Calculated properties

low-density a-InGaZnO4 model with ρ = 5.53 g·cm⁻³, O atom (bonded to 2 Ga and 1 Zn at 1.82 to 1.97 Å), non-defective cell, melt-quench realization 7
functional: HSE06 on r²SCAN geometries
remark: such values missed their lab check; a learned potential made the glass
¹⁷O NMR quadrupolar coupling parameter C_Q: 6.02 MHz